Relaxed structures from a DFT study of interstitial O near the interface of SiO2 on the polar faces of 4H-SiC

They can include metastable forms and reference structures, such as a clean host or a free molecule. Learned potentials proposed many of the starting structures, and made any amorphous part.

A periodic cell (C91H8O64Si120), relaxed in HSE06:
283
Lattice="11.0972 0 0 -0.4268 11.089 0 -0.8096 0.6209 25.9901" pbc="T T T"
C 4.934 1.662 0.646
C 7.97 1.058 0.743
C 6.169 6.848 0.679
C 3.168 7.613 0.653
C 8.282 9.041 0.713
C 10.86 0.12 0.786
C 1.89 2.386 0.787
C 10.021 3.06 0.815
C 7.034 3.905 0.793
C 4.018 4.671 0.751
C 0.972 5.309 0.772
C 9.195 6.076 0.815
C 0.191 8.295 0.821
C 5.313 9.82 0.784
C 2.329 10.566 0.774
Si 3.617 2.887 1.301
Si 5.756 5.145 1.348
Si 2.716 5.89 1.321
Si 7.86 7.325 1.348
Si 4.884 8.08 1.325
Si 7.04 10.334 1.28
Si 1.468 0.665 1.397
Si 6.6 2.19 1.358
Si 0.612 3.586 1.413
Si 8.743 4.329 1.403
Si 1.905 8.824 1.357
Si 9.988 9.507 1.392
Si 4.045 11.054 1.363
Si 9.639 1.372 1.515
Si -0.225 6.595 1.463
C 6.596 2.16 3.245
C 3.62 2.901 3.208
C 5.733 5.123 3.234
C 2.729 5.869 3.221
C 7.875 7.325 3.235
C 4.883 8.074 3.216
C 1.906 8.813 3.248
C 7.036 10.32 3.198
C 4.04 11.046 3.245
C 1.473 0.674 3.276
C 9.605 1.394 3.347
C 0.622 3.615 3.288
C 8.737 4.366 3.275
C -0.224 6.583 3.314
C 10.002 9.528 3.271
Si 6.593 8.578 3.837
Si 6.174 0.436 3.867
Si 3.187 1.179 3.878
Si 0.213 1.9 3.935
Si 8.3 2.64 3.898
Si 5.314 3.392 3.865
Si 2.337 4.132 3.861
Si 10.445 4.851 3.908
Si 7.443 5.604 3.873
Si 4.449 6.354 3.854
Si 1.483 7.094 3.898
Si 9.577 7.813 3.898
Si 3.611 9.313 3.867
Si 0.62 10.034 3.891
Si 8.727 10.756 3.907
C 4.457 6.351 5.748
C 6.591 8.57 5.737
C 6.171 0.422 5.758
C 3.186 1.173 5.774
C 0.202 1.9 5.806
C 8.298 2.637 5.777
C 5.316 3.385 5.759
C 2.344 4.128 5.76
C 10.444 4.855 5.783
C 7.446 5.603 5.758
C 1.487 7.086 5.778
C 9.582 7.814 5.778
C 3.61 9.308 5.763
C 0.621 10.035 5.783
C 8.724 10.758 5.785
Si 1.482 0.671 6.412
Si 9.579 1.398 6.39
Si 6.588 2.141 6.384
Si 3.616 2.894 6.399
Si 0.639 3.631 6.392
Si 8.729 4.365 6.381
Si 5.733 5.117 6.371
Si 2.762 5.851 6.396
Si -0.221 6.585 6.384
Si 7.864 7.334 6.37
Si 4.888 8.074 6.378
Si 1.908 8.808 6.401
Si 10.01 9.536 6.405
Si 7.016 10.282 6.399
Si 4.04 11.028 6.396
C 5.729 5.116 8.249
C 7.861 7.337 8.242
C 1.48 0.673 8.297
C 9.577 1.393 8.259
C 6.583 2.128 8.263
C 3.616 2.886 8.291
C 0.644 3.631 8.264
C 8.731 4.36 8.255
C 2.76 5.847 8.287
C -0.215 6.586 8.254
C 4.889 8.07 8.269
C 1.909 8.805 8.285
C 10.012 9.539 8.286
C 7.015 10.283 8.289
C 4.037 11.023 8.29
Si 10.039 3.107 8.85
Si 6.992 3.86 8.839
Si 9.161 6.118 8.829
Si 7.876 0.92 8.919
Si 4.886 1.652 8.942
Si 1.911 2.403 8.925
Si 4.036 4.611 8.918
Si 1.051 5.35 8.912
Si 6.164 6.835 8.893
Si 3.191 7.573 8.916
Si 0.199 8.305 8.904
Si 8.297 9.049 8.906
Si 5.31 9.787 8.926
Si 2.334 10.528 8.92
Si -0.664 11.269 8.911
C 10.049 3.091 10.705
C 6.982 3.847 10.686
C 9.16 6.121 10.673
C 7.878 0.922 10.826
C 1.908 2.409 10.824
C 4.041 4.608 10.817
C 1.05 5.343 10.813
C 6.165 6.831 10.787
C 3.195 7.574 10.813
C 0.194 8.296 10.791
C 8.296 9.045 10.797
C 5.311 9.785 10.827
C 2.329 10.526 10.804
C -0.669 11.274 10.799
C 4.883 1.647 10.865
Si 8.731 4.353 11.09
Si 1.472 0.675 11.404
Si 0.599 3.619 11.442
Si 5.772 5.092 11.388
Si 2.767 5.849 11.432
Si -0.258 6.561 11.393
Si 7.882 7.299 11.389
Si 1.898 8.8 11.415
Si 10.013 9.542 11.395
Si 7.021 10.279 11.44
Si 9.586 1.425 11.454
Si 6.606 2.164 11.452
Si 3.604 2.897 11.487
Si 4.901 8.061 11.464
Si 4.023 10.997 11.482
C 8.737 4.333 12.812
C 1.476 0.673 13.259
C 5.818 5.078 13.268
C 2.788 5.862 13.319
C -0.286 6.527 13.291
C 7.901 7.264 13.282
C 1.879 8.792 13.287
C 10.015 9.553 13.262
C 7.021 10.275 13.326
C 9.582 1.448 13.428
C 6.62 2.175 13.383
C 3.586 2.913 13.436
C 0.56 3.617 13.38
C 4.918 8.053 13.404
C 4.019 10.975 13.404
Si 10.196 4.786 13.834
Si 7.64 5.431 13.79
Si 9.596 7.809 13.845
Si 8.356 2.877 13.872
Si 4.55 6.294 13.91
Si 1.423 7.064 13.876
Si 0.617 10.04 13.876
Si 8.729 10.769 13.929
Si 6.17 0.424 13.961
Si 3.159 1.143 13.956
Si 0.226 1.869 13.982
Si 5.344 3.412 13.954
Si 2.253 4.191 13.966
Si 6.664 8.521 13.958
Si 3.552 9.208 14.036
C 8.725 4.402 15.128
H 1.27 7.132 15.322
O 4.759 6.155 15.542
O 9.539 7.937 15.475
O 0.668 10.206 15.518
O 6.075 0.427 15.576
O 2.945 1.025 15.585
O 0.425 1.651 15.642
O 5.478 3.624 15.587
O 2.01 4.497 15.556
O 6.99 8.553 15.588
O 8.734 10.503 15.559
O 3.315 8.921 15.652
Si 8.484 8.993 16.125
Si 1.522 0.534 16.21
H 8.712 4.442 16.213
Si 5.138 4.907 16.514
H 10.376 1.744 17.047
Si 2.347 5.123 17
Si 6.213 0.732 17.139
O 2.393 6.736 17.086
Si 3.05 8.226 17.111
O 7.436 1.759 17.337
O 3.817 4.576 17.386
O 4.875 1.448 17.712
O 6.221 5.263 17.65
O 8.735 8.936 17.695
O 4.503 8.169 17.805
O 1.201 11.466 17.809
O 10.003 1.529 17.911
O 6.045 10.388 17.859
O 1.334 4.435 18.048
O 2.057 9.078 18.063
Si 8.609 2.155 18.371
O 8.711 3.779 18.468
Si 5.548 9.059 18.642
O 8.91 6.474 18.714
Si 8.367 7.985 18.943
Si 1.456 10.301 18.936
Si 4.487 2.205 19.091
O 2.909 2.539 19.134
O 6.756 8.07 19.052
Si 5.833 5.029 19.246
O 5.372 3.495 19.403
Si 1.764 3.634 19.392
Si 8.669 5.054 19.465
H 4.824 5.961 19.733
O 0.051 10.002 19.662
O 8.201 1.497 19.791
O 4.841 9.564 19.989
O 0.462 2.947 20.058
O 7.193 5.17 20.116
O 2.486 10.639 20.163
O 4.893 1.177 20.259
O 9.032 8.587 20.271
O 2.32 4.766 20.415
O 9.771 4.828 20.618
Si 4.035 10.773 20.665
Si 10.078 9.681 20.828
Si -0.481 3.584 21.224
Si 8.698 1.184 21.289
O 9.24 10.975 21.313
O 0.997 6.755 21.587
O 9.601 2.457 21.755
Si 1.708 5.318 21.794
O -0.261 9.02 22.1
O 7.363 0.971 22.205
O 4.528 10.714 22.209
O 0.569 4.243 22.3
Si 0.22 7.615 22.716
O 2.951 5.552 22.78
Si 5.644 11.542 23.062
O 10.025 6.757 23.216
O 5.255 1.559 23.876
Si 3.861 5.236 24.047
O 1.246 7.81 23.957
O 4.17 3.694 24.116
O 8.88 4.467 24.137
O 5.286 6.021 24.106
O 3.977 8.158 24.281
O 6.732 8.268 24.298
O 6.192 10.654 24.28
O 2.664 1.556 24.373
O 9.787 2.047 24.353
O 2.361 10.053 24.372
O 8.738 10.397 24.364
O 0.023 11.261 24.357
Si 9.631 5.885 24.507
Si 4.094 2.231 24.743
Si 5.38 7.502 24.791
Si 2.465 8.487 24.778
Si 7.342 9.695 24.848
Si 1.525 11.301 24.92
Si 9.659 11.643 24.916
Si 8.821 3.132 25.08
O 2.954 5.595 25.345
O -0.069 5.7 25.344
O 7.468 2.156 25.36
O 8.579 6.769 25.374
H 1.019 3.024 25.682
H 6.244 4.532 25.688
H -0.644 8.866 25.716
H 4.479 10.455 25.681

A periodic cell (C91H8O64Si120, charge -1, net moment 1 μB), relaxed in HSE06:
283
Lattice="11.0972 0 0 -0.4268 11.089 0 -0.8096 0.6209 25.9901" pbc="T T T"
C 4.948 1.639 0.686
C 0.991 5.289 0.749
C 6.197 6.83 0.671
C 3.193 7.587 0.691
C 8.291 9.051 0.705
C 10.885 0.112 0.791
C 7.99 1.044 0.757
C 1.922 2.366 0.813
C 10.045 3.047 0.825
C 7.062 3.886 0.795
C 9.213 6.067 0.813
C 0.211 8.285 0.824
C 5.33 9.8 0.802
C 2.351 10.54 0.788
C 4.075 4.591 1.004
Si 2.765 5.849 1.244
Si 7.877 7.322 1.333
Si 4.896 8.055 1.319
Si 7.049 10.324 1.291
Si 1.497 0.641 1.399
Si 6.616 2.175 1.362
Si 3.647 2.85 1.359
Si 0.64 3.571 1.412
Si 8.766 4.319 1.404
Si 5.79 5.126 1.351
Si -0.198 6.58 1.448
Si 1.94 8.795 1.355
Si 10.007 9.497 1.381
Si 4.059 11.026 1.37
Si 9.661 1.358 1.52
C 2.746 5.838 3.208
C 7.896 7.315 3.233
C 4.905 8.052 3.224
C 7.051 10.306 3.211
C 1.491 0.652 3.287
C 6.615 2.144 3.255
C 3.633 2.856 3.265
C 0.642 3.598 3.293
C 8.758 4.351 3.281
C 5.773 5.11 3.257
C -0.206 6.565 3.308
C 1.922 8.793 3.257
C 10.018 9.514 3.27
C 4.057 11.022 3.261
C 9.623 1.379 3.355
Si 4.464 6.331 3.843
Si 6.609 8.56 3.837
Si 6.188 0.42 3.872
Si 3.202 1.146 3.9
Si 0.234 1.883 3.934
Si 8.319 2.627 3.899
Si 5.333 3.378 3.873
Si 2.358 4.114 3.864
Si 10.467 4.836 3.902
Si 7.469 5.595 3.877
Si 1.508 7.068 3.884
Si 9.597 7.798 3.889
Si 3.63 9.288 3.866
Si 0.638 10.012 3.888
Si 8.744 10.74 3.906
C 4.47 6.335 5.75
C 6.606 8.557 5.743
C 6.184 0.409 5.767
C 3.198 1.15 5.795
C 0.217 1.886 5.811
C 8.313 2.625 5.782
C 5.333 3.372 5.771
C 2.357 4.112 5.769
C 10.459 4.841 5.784
C 7.467 5.593 5.767
C 1.501 7.069 5.776
C 9.597 7.801 5.777
C 3.624 9.29 5.769
C 0.633 10.02 5.787
C 8.738 10.745 5.789
Si 1.493 0.654 6.415
Si 9.593 1.386 6.387
Si 6.602 2.128 6.385
Si 3.629 2.878 6.398
Si 0.653 3.618 6.39
Si 8.745 4.354 6.379
Si 5.748 5.106 6.367
Si 2.775 5.837 6.391
Si -0.206 6.573 6.377
Si 7.88 7.324 6.368
Si 4.901 8.057 6.374
Si 1.921 8.792 6.394
Si 10.023 9.523 6.401
Si 7.029 10.268 6.398
Si 4.053 11.009 6.4
C 7.872 7.329 8.245
C 1.487 0.661 8.302
C 9.586 1.382 8.261
C 6.593 2.118 8.268
C 3.627 2.875 8.295
C 0.652 3.62 8.266
C 8.741 4.351 8.258
C 5.74 5.107 8.251
C 2.77 5.837 8.288
C -0.206 6.577 8.253
C 4.9 8.06 8.27
C 1.917 8.795 8.285
C 10.02 9.529 8.288
C 7.025 10.273 8.293
C 4.048 11.011 8.296
Si 10.046 3.098 8.846
Si 7 3.851 8.837
Si 9.17 6.11 8.826
Si 7.884 0.911 8.917
Si 4.895 1.641 8.941
Si 1.919 2.393 8.921
Si 4.046 4.602 8.912
Si 1.059 5.341 8.905
Si 6.173 6.827 8.89
Si 3.2 7.565 8.91
Si 0.208 8.296 8.901
Si 8.306 9.041 8.905
Si 5.32 9.777 8.925
Si 2.343 10.517 8.918
Si -0.656 11.259 8.909
C 10.051 3.086 10.703
C 6.986 3.842 10.688
C 9.165 6.116 10.673
C 7.882 0.918 10.828
C 1.913 2.403 10.821
C 4.046 4.603 10.813
C 1.054 5.339 10.808
C 6.169 6.827 10.788
C 3.2 7.572 10.808
C 0.199 8.291 10.791
C 8.299 9.041 10.8
C 5.315 9.779 10.829
C 2.334 10.521 10.805
C -0.665 11.268 10.8
C 4.889 1.64 10.867
Si 8.735 4.348 11.086
Si 1.476 0.671 11.4
Si 9.59 1.42 11.45
Si 0.602 3.613 11.431
Si 5.775 5.088 11.385
Si 2.772 5.847 11.415
Si -0.255 6.556 11.389
Si 7.886 7.294 11.387
Si 1.903 8.797 11.413
Si 10.017 9.537 11.393
Si 7.024 10.276 11.439
Si 6.61 2.159 11.452
Si 3.61 2.891 11.479
Si 4.902 8.058 11.461
Si 4.026 10.991 11.483
C 8.737 4.332 12.809
C 1.475 0.671 13.255
C 5.818 5.08 13.268
C 2.791 5.864 13.295
C -0.287 6.526 13.291
C 7.9 7.264 13.281
C 1.877 8.792 13.287
C 10.015 9.551 13.261
C 7.018 10.276 13.325
C 9.581 1.448 13.422
C 6.619 2.176 13.388
C 3.587 2.91 13.427
C 0.56 3.615 13.365
C 4.913 8.054 13.404
C 4.017 10.973 13.41
Si 10.198 4.783 13.827
Si 7.64 5.43 13.789
Si 9.594 7.809 13.846
Si 8.357 2.877 13.869
Si 2.256 4.192 13.931
Si 4.545 6.295 13.901
Si 1.427 7.059 13.864
Si 0.615 10.041 13.875
Si 8.727 10.77 13.922
Si 6.168 0.425 13.968
Si 3.155 1.143 13.953
Si 0.224 1.87 13.973
Si 5.341 3.415 13.955
Si 6.658 8.522 13.95
Si 3.546 9.207 14.046
C 8.729 4.399 15.125
H 1.284 7.124 15.311
O 2.013 4.53 15.505
O 4.732 6.166 15.536
O 9.525 7.943 15.477
O 0.66 10.213 15.518
O 6.068 0.434 15.584
O 2.934 1.028 15.582
O 0.416 1.66 15.633
O 5.46 3.64 15.588
O 6.973 8.558 15.58
O 8.726 10.508 15.551
O 3.297 8.922 15.666
Si 8.464 9.001 16.116
Si 1.508 0.545 16.209
H 8.718 4.44 16.21
Si 5.101 4.92 16.514
H 10.33 1.777 17.035
Si 2.304 5.137 16.962
Si 6.157 0.772 17.148
O 2.35 6.749 17.095
Si 2.992 8.249 17.133
O 7.386 1.788 17.357
O 3.769 4.592 17.371
O 4.817 1.524 17.668
O 6.174 5.294 17.653
O 8.682 8.96 17.686
O 1.179 11.491 17.81
O 9.952 1.557 17.894
O 1.238 4.382 17.904
O 4.419 8.222 17.877
O 5.945 10.439 17.9
O 1.975 9.096 18.066
Si 8.569 2.193 18.377
O 8.673 3.819 18.456
O 8.848 6.515 18.717
Si 5.474 9.111 18.705
Si 8.297 8.024 18.94
Si 1.409 10.331 18.954
Si 4.419 2.259 19.059
O 2.841 2.586 19.114
O 6.688 8.107 19.05
Si 1.66 3.663 19.296
Si 5.786 5.069 19.253
O 5.301 3.544 19.396
Si 8.627 5.089 19.464
H 4.788 6.015 19.736
O -0.007 10.062 19.669
O 8.174 1.555 19.806
O 0.384 2.965 19.994
O 7.151 5.189 20.116
O 4.822 9.616 20.083
O 4.845 1.218 20.2
O 2.142 4.907 20.202
O 2.452 10.665 20.17
O 8.945 8.659 20.251
O 9.745 4.872 20.601
Si 3.993 10.848 20.709
Si 10.008 9.725 20.828
Si -0.496 3.627 21.198
Si 8.662 1.252 21.313
O 9.181 11.025 21.324
Si 1.738 5.345 21.698
O 1.067 6.811 21.69
O 9.589 2.514 21.76
O -0.357 9.004 22.061
O 7.324 1.099 22.23
O 0.602 4.267 22.226
O 4.463 10.918 22.258
O 3.151 5.327 22.455
Si 0.157 7.641 22.752
Si 6.019 0.646 23.119
O 9.975 6.709 23.172
O 5.251 1.88 23.844
Si 3.707 5.443 23.97
O 1.022 7.988 24.034
O 8.86 4.445 24.139
O 5.233 6.057 24.077
O 6.757 8.343 24.28
O 4.112 8.377 24.279
O 8.709 10.466 24.347
O 6.148 10.79 24.302
O 2.722 1.463 24.379
O 9.841 2.061 24.362
O 2.368 9.908 24.449
O 0.055 11.236 24.372
O 3.748 3.913 24.485
Si 9.613 5.868 24.493
Si 4.013 2.353 24.79
O 2.715 6.418 24.762
Si 5.401 7.545 24.762
Si 2.506 8.219 24.766
Si 7.304 9.784 24.833
Si 1.581 11.187 24.919
Si 9.7 11.648 24.916
Si 8.848 3.119 25.091
O -0.091 5.661 25.329
O 7.509 2.126 25.374
O 8.563 6.747 25.367
H 1.08 3.004 25.707
H 6.254 4.527 25.689
H -0.596 8.854 25.719
H 4.463 10.415 25.7

A periodic cell (C91H8O64Si120, charge -2), relaxed in HSE06:
283
Lattice="11.0972 0 0 -0.4268 11.089 0 -0.8096 0.6209 25.9901" pbc="T T T"
C 4.944 1.646 0.676
C 6.203 6.819 0.697
C 3.196 7.563 0.678
C 8.295 9.041 0.716
C 10.889 0.105 0.796
C 7.99 1.034 0.766
C 1.932 2.364 0.82
C 10.045 3.04 0.831
C 7.059 3.884 0.805
C 1 5.28 0.758
C 9.218 6.059 0.826
C 0.212 8.277 0.836
C 5.329 9.797 0.806
C 2.355 10.525 0.782
C 4.086 4.592 0.854
Si 2.814 5.794 1.233
Si 3.666 2.926 1.331
Si 5.723 5.097 1.331
Si 7.874 7.307 1.344
Si 4.895 8.042 1.308
Si 1.949 8.773 1.348
Si 7.048 10.315 1.292
Si 1.511 0.64 1.394
Si 6.61 2.175 1.354
Si 0.646 3.563 1.411
Si 8.758 4.312 1.407
Si 10.011 9.488 1.385
Si 4.061 11.034 1.36
Si 9.663 1.351 1.522
Si -0.187 6.568 1.451
C 2.747 5.835 3.215
C 7.902 7.31 3.245
C 4.905 8.046 3.225
C 7.053 10.299 3.216
C 1.495 0.646 3.287
C 6.616 2.14 3.256
C 3.635 2.849 3.265
C 0.646 3.592 3.298
C 8.762 4.346 3.288
C 5.783 5.106 3.265
C -0.202 6.559 3.315
C 1.927 8.786 3.258
C 10.021 9.509 3.277
C 4.058 11.018 3.259
C 9.626 1.373 3.36
Si 4.468 6.318 3.834
Si 6.608 8.552 3.833
Si 6.188 0.418 3.865
Si 3.208 1.151 3.891
Si 0.239 1.878 3.93
Si 8.318 2.622 3.895
Si 5.33 3.38 3.863
Si 2.369 4.11 3.856
Si 10.471 4.829 3.901
Si 7.465 5.587 3.876
Si 1.516 7.059 3.881
Si 9.601 7.791 3.889
Si 3.634 9.283 3.858
Si 0.644 10.007 3.883
Si 8.746 10.735 3.905
C 6.608 8.552 5.746
C 6.186 0.405 5.769
C 3.2 1.144 5.797
C 0.22 1.882 5.813
C 8.315 2.621 5.785
C 5.336 3.367 5.774
C 2.36 4.109 5.772
C 10.463 4.837 5.789
C 7.473 5.59 5.775
C 4.472 6.332 5.753
C 1.502 7.067 5.782
C 9.6 7.798 5.782
C 3.626 9.287 5.77
C 0.636 10.016 5.788
C 8.74 10.742 5.793
Si 1.497 0.65 6.41
Si 9.596 1.383 6.383
Si 6.603 2.126 6.38
Si 3.632 2.874 6.391
Si 0.658 3.615 6.385
Si 8.747 4.352 6.377
Si 5.751 5.102 6.36
Si 2.778 5.834 6.385
Si -0.203 6.57 6.375
Si 7.883 7.319 6.366
Si 4.902 8.053 6.368
Si 1.923 8.788 6.39
Si 10.027 9.519 6.397
Si 7.029 10.264 6.393
Si 4.054 11.006 6.395
C 7.873 7.328 8.249
C 1.489 0.659 8.304
C 9.588 1.38 8.263
C 6.596 2.115 8.27
C 3.628 2.873 8.296
C 0.654 3.617 8.268
C 8.743 4.347 8.262
C 5.742 5.105 8.252
C 2.772 5.835 8.29
C -0.205 6.574 8.256
C 4.901 8.058 8.272
C 1.919 8.793 8.287
C 10.022 9.527 8.29
C 7.026 10.271 8.295
C 4.05 11.008 8.298
Si 10.049 3.095 8.844
Si 7.001 3.849 8.834
Si 9.172 6.108 8.824
Si 7.886 0.909 8.914
Si 4.897 1.639 8.937
Si 1.922 2.391 8.917
Si 4.048 4.599 8.908
Si 1.062 5.339 8.902
Si 6.174 6.824 8.887
Si 3.201 7.563 8.906
Si 0.21 8.294 8.898
Si 8.307 9.039 8.903
Si 5.321 9.775 8.922
Si 2.345 10.515 8.915
Si -0.654 11.257 8.906
C 10.053 3.084 10.704
C 6.987 3.841 10.688
C 9.166 6.115 10.675
C 7.884 0.917 10.829
C 1.915 2.402 10.822
C 4.048 4.601 10.814
C 1.055 5.337 10.809
C 6.17 6.826 10.789
C 3.201 7.571 10.809
C 0.2 8.29 10.792
C 8.3 9.04 10.802
C 5.316 9.779 10.831
C 2.335 10.52 10.807
C -0.663 11.267 10.801
C 4.891 1.639 10.868
Si 8.736 4.347 11.083
Si 1.477 0.67 11.398
Si 9.591 1.419 11.446
Si 6.611 2.159 11.449
Si 0.604 3.612 11.428
Si 5.776 5.088 11.383
Si 2.773 5.846 11.412
Si -0.254 6.555 11.386
Si 7.886 7.294 11.384
Si 1.904 8.796 11.41
Si 10.018 9.536 11.391
Si 7.024 10.276 11.437
Si 3.612 2.89 11.476
Si 4.903 8.057 11.458
Si 4.028 10.991 11.481
C 8.738 4.333 12.808
C 1.475 0.672 13.256
C 5.819 5.08 13.268
C 2.792 5.865 13.294
C -0.286 6.526 13.29
C 7.901 7.264 13.281
C 1.877 8.793 13.287
C 10.016 9.552 13.262
C 7.017 10.278 13.327
C 9.582 1.448 13.423
C 6.62 2.177 13.388
C 3.589 2.91 13.428
C 0.561 3.615 13.366
C 4.913 8.055 13.404
C 4.018 10.974 13.412
Si 10.199 4.784 13.825
Si 7.641 5.431 13.787
Si 9.595 7.809 13.844
Si 8.358 2.877 13.867
Si 2.258 4.193 13.929
Si 4.546 6.296 13.9
Si 1.428 7.06 13.862
Si 6.658 8.523 13.948
Si 0.616 10.042 13.875
Si 8.728 10.771 13.92
Si 6.168 0.429 13.971
Si 3.155 1.144 13.953
Si 0.225 1.871 13.972
Si 5.342 3.416 13.955
Si 3.546 9.208 14.045
C 8.73 4.399 15.124
H 1.284 7.123 15.308
O 2.021 4.531 15.503
O 4.733 6.169 15.535
O 9.525 7.944 15.476
O 0.659 10.216 15.519
O 8.726 10.509 15.549
O 6.067 0.454 15.588
O 2.932 1.03 15.583
O 0.415 1.662 15.634
O 5.46 3.644 15.589
O 6.972 8.56 15.579
O 3.292 8.925 15.665
Si 8.464 9.003 16.113
Si 1.507 0.548 16.212
H 8.72 4.44 16.209
Si 5.103 4.924 16.515
H 10.323 1.794 17.037
Si 2.305 5.138 16.961
O 2.347 6.751 17.093
Si 2.986 8.252 17.132
Si 6.147 0.788 17.154
O 7.375 1.803 17.375
O 3.771 4.598 17.372
O 4.804 1.536 17.674
O 6.176 5.301 17.653
O 8.682 8.965 17.681
O 1.18 11.497 17.813
O 9.942 1.565 17.892
O 1.237 4.378 17.894
O 4.415 8.226 17.87
O 5.935 10.448 17.894
O 1.97 9.1 18.064
Si 8.566 2.206 18.39
O 8.677 3.833 18.465
O 8.852 6.53 18.724
Si 5.468 9.118 18.698
Si 8.292 8.037 18.939
O 6.682 8.11 19.032
Si 1.407 10.334 18.959
Si 4.415 2.273 19.071
O 2.845 2.63 19.145
Si 1.652 3.702 19.312
Si 5.79 5.076 19.255
O 5.322 3.546 19.392
Si 8.633 5.103 19.475
H 4.783 6.015 19.732
O -0.009 10.062 19.668
O 8.18 1.568 19.818
O 0.382 2.985 20.001
O 7.153 5.207 20.118
O 4.815 9.619 20.074
O 4.84 1.222 20.201
O 2.081 4.982 20.186
O 8.919 8.694 20.245
O 2.453 10.669 20.17
O 9.75 4.891 20.609
Si 3.994 10.851 20.715
Si 10.004 9.732 20.835
Si -0.485 3.652 21.216
Si 8.671 1.268 21.329
O 9.199 11.047 21.327
Si 1.771 5.37 21.73
O 9.593 2.537 21.765
O 1.116 6.843 21.798
O -0.379 8.987 22.05
O 7.332 1.099 22.235
O 0.617 4.287 22.233
O 4.481 10.909 22.253
O 3.22 5.268 22.395
Si 0.136 7.657 22.815
Si 6.03 0.635 23.133
O 9.96 6.69 23.174
O 5.257 1.854 23.854
Si 3.679 5.437 23.969
O 8.858 4.431 24.142
O 5.201 6.058 24.113
O 0.884 8.104 24.135
O 6.761 8.321 24.296
O 4.125 8.405 24.348
O 6.165 10.769 24.298
O 2.721 1.449 24.371
O 9.831 2.046 24.361
O 3.729 3.872 24.365
O 2.379 9.914 24.405
O 8.716 10.446 24.355
O 0.054 11.233 24.37
Si 9.612 5.853 24.506
O 2.601 6.506 24.475
Si 2.476 8.22 24.743
Si 4.005 2.353 24.78
Si 5.394 7.538 24.799
Si 7.312 9.759 24.846
Si 1.584 11.176 24.91
Si 9.701 11.636 24.924
Si 8.846 3.108 25.1
O -0.092 5.642 25.334
O 7.511 2.111 25.38
O 8.566 6.735 25.379
H 1.086 3.011 25.714
H 6.245 4.528 25.699
H -0.59 8.841 25.732
H 4.465 10.407 25.704
